DFT results

PBEsol run on rubidium graphite in P6/mmm, +2% biaxial strain in the (0001) plane, other dimensions held (remark: doubtful) finished: elastic strain energy = 20.02 meV per atom
PBEsol run on In8P7As in R3, -2.4% uniaxial strain along [0001] finished: volume = 23.0 Å3/atom
PBE run on MoWN2 in P3m1 finished: density of states N(E) averaged over approximately EF ± 0.4 eV = 0.459 states/eV per atom
PBE run on 3C-carborundum in F-43m, +1% uniaxial strain along [001] finished: elastic strain energy = 1.020 meV per atom, σ (uniaxial, tension positive) = 3.229 GPa
HSE06@PBE run on LiBeP in P4/nmm finished: calculated energy gap = 1.85 eV
PBEsol run on Al6AsSb5 in Cm finished: volume = 28.2 Å3/atom
PBEsol run on ScGe2SbS5, sheet, +0.5% biaxial strain in its plane finished: calculated direct gap Eg,dir = 0.821 eV
PET-OMat-S (machine-learned potential) run on Mn3Co3Pt2 in P-4m2, -0.5% uniaxial strain along [001] finished: volume = 12.6 Å3/atom
GFN1-xTB (tight binding) run on GaAlAsP in Pmm2, at 1.5 GPa finished: volume = 21.7 Å3/atom
PET-OMAD-S (machine-learned potential) run on HfTi3 in P4/mmm, +2.25% shear strain between [110] and [001] (remark: without LO-TO splitting) finished: maximum zone-center phonon frequency (no LO-TO splitting) = 216 cm-1
PBE run on Zr3CN2 in C2/m, +3% uniaxial strain along [100], other dimensions held finished: density of states N(E) averaged over approximately EF ± 0.4 eV = 0.305 states/eV per atom, elastic strain energy = 14.55 meV per atom, σ (uniaxial, tension positive) = 12.25 GPa
SevenNet-l3i5 (machine-learned potential) run on ZrTi6N7 in C2/m, -0.75% biaxial strain in the (001) plane finished: volume = 9.9 Å3/atom
PET-OMat-S (machine-learned potential) run on CsLiTa2O6 in Fm-3m, at 2.5 GPa (remark: without LO-TO splitting) finished: maximum zone-center phonon frequency (no LO-TO splitting) = 867 cm-1
GFN1-xTB (tight binding) run on GeSiC2 in P3m1, +2.4% biaxial strain in the (11-20) plane finished: elastic strain energy = 17.05 meV per atom, mean in-plane stress (negative in compression) = 9.319 GPa
PBEsol run on W2Re in Fmmm, -1% biaxial strain in the (001) plane finished: calculated energy gap = 0.00 eV
PBE run on InAl3B2N6 in P3m1 finished: hole conductivity effective mass (directional harmonic mean) = 0.730 m_0
PET-OMat-S (machine-learned potential) run on CrPtPdNi in Cmmm finished: frequency of the lowest Γ-point optical mode (negative values denote imaginary frequencies) = 75.72 cm-1
SevenNet-0 (machine-learned potential) run on rosiaite-type NiSb2O6 in P-31m (remark: without LO-TO splitting) finished: maximum zone-center phonon frequency (no LO-TO splitting) = 617 cm-1
SevenNet-0 (machine-learned potential) run on Mo5RuAl2 in P-4m2 (remark: without LO-TO splitting) finished: maximum zone-center phonon frequency (no LO-TO splitting) = 296 cm-1
PBE run on Ni4Cu3In7 in P3m1, at 10 GPa (remark: doubtful) finished: density of states N(E) averaged over approximately EF ± 0.4 eV = 0.736 states/eV per atom
PBE run on Ba2ZrNbO6 in P4/mmm, started as P4/mmm finished: calculated energy gap = 0.00 eV
SevenNet-0 (machine-learned potential) run on ScSi2TaO8 in I-4m2 finished: volume = 10.7 Å3/atom
r²SCAN run on plumbous bromide in P42/mnm, +1% biaxial strain in the (001) plane finished: hole conductivity effective mass (directional harmonic mean) = 0.801 m_0
r²SCAN run on niobyl phosphate in Cc (remark: doubtful: the cell's symmetry or starting geometry may have kept it from a lower structure) finished: calculated energy gap = 3.16 eV
PBE run on Mg7V in I4/mmm, +2.4% biaxial strain in the (110) plane finished: length of lattice vector a = 6.259 Å, c = 8.923 Å, mass density = 2.103 g/cc, avg. NN distance rNN = 3.099 Å, shortest bond length from Mg to its first coordination sphere = 3.099 Å, largest Mg–ligand distance in the first coordination shell = 3.185 Å
HSE06 run on chalcopyrite LiGaTe2 in I-42d finished: calculated direct gap Eg,dir = 2.366 eV [measured: band gap = 2.31 eV (chalcopyrite)]
PBEsol run on MgZn3Se2Te2 in P3m1 finished: electron effective mass m* = 0.13 m_0
PBE run on Fe2PtNi in P2/m, -1.5% uniaxial strain along [010] finished: length of lattice vector a = 4.500 Å, unit-cell edge length b = 2.623 Å, c = 4.555 Å, mass density = 11.94 g/cc, avg. NN distance rNN = 2.604 Å, shortest bond length from Ni to its first coordination sphere = 2.604 Å
PBEsol run on Li3Al2Bi2 in C2/m, -2.4% biaxial strain in the (100) plane, other dimensions held finished: calculated energy gap = 0.00 eV
PBEsol run on SrLaCuO4 in Cmmm, -2.4% biaxial strain in the (001) plane finished: volume = 12.6 Å3/atom
r²SCAN run on CuNiSeTe in Pmm2 (remark: doubtful: it includes the strain energy of another functional's geometry) finished: formation energy from the elements = -0.12 eV per atom
MACE-MPA-0 (machine-learned potential) run on lead ferrotantalate in P4/mmm, +2% biaxial strain in the (100) plane finished: elastic strain energy = 9.422 meV per atom, mean in-plane stress (negative in compression) = 5.509 GPa